DFT results

1. cubic NaTh₃ in Pm3̄m: r²SCAN+SOC D(E) averaged from about 0.2 eV below to about 0.2 eV above EF 1.286 states/eV per atom
2. hexagonal Co₃Si in P6₃/mmc, (0001) face, 7.9 Å thin film: LDA magnetization M 0.8 μB/atom
3. GeAsSe, substitutional gallium impurity at the germanium site (site 1 of 2) in a sheet, Ga doping level: 25%: PBE (remark: doubtful: the moment doesn't fit the electron count, so bands are partly filled on this k-mesh) total spin magnetic moment of the cell 0.521 Bohr magnetons, largest atomic spin magnetic moment 0.050 Bohr magnetons
4. SnSi3C4 in P3m1, Sc substituting for Sn, under +1.5% of biaxial strain in the (0001) plane (on the ordered crystal's own axes), 1 in 4: LDA (remark: doubtful: it includes the strain energy of another functional's geometry) substitution energy E_sub -0.6 eV
5. Sr4CaCl10 in Immm, neutral Ca-on-Sr antisite (site 2 of 2), 30-atom cell: PBEsol average nearest-neighbor outward relaxation at the defect site -0.068 Å, maximum displacement of a host atom from its unrelaxed position 0.069 Å
6. orthorhombic AlNbO₄ in Pbcn, (010) face, 5.6 Å thin film: r²SCAN+rVV10 theoretical smallest valence-to-conduction band gap at the same k-point 4.444 eV
7. ZrCl3 in P63/mcm, neutral O interstitial, 24-atom cell: PBE+D3(BJ) maximum displacement of a host atom from its unrelaxed position 2.054 Å
8. monoclinic Ti₃CoNi₄Si₄ in Pm, neutral nickel vacancy (site 2 of 4), simulation box of 24 atoms: r2SCAN D(E) averaged from about 0.4 eV below to about 0.4 eV above EF 0.748 states/eV per atom
9. monoclinic In₅AlAs₆ in Cm, neutral aluminum self-interstitial, 36-atom host supercell, chemical potentials taken from the elemental phases: PBEsol E_form 2.5 eV
10. monoclinic Li₄Au₂GaAs in Cm: r2SCAN theoretical bandgap 0.0 eV
11. monoclinic Al₂Cu in C2/m, (100) face, 20.1 Å thin film: PBE avg. NN distance rNN 2.642 Å, film thickness (nucleus to nucleus) 18.18 Å, shortest interatomic contact 2.629 Å
12. monoclinic ordered W₀.₇₅Mo₀.₂₅S₁.₂₅Te₀.₅Se₀.₂₅ in Pm: rev-vdW-DF2 volumetric mass density 7.749 g/cm3, avg. NN distance rNN 2.474 Å, lattice parameter along the a axis 5.628 Å, b-axis lattice constant 3.277 Å, lattice constant c 13.27 Å, interaxial angle β in the conventional cell 91.08 °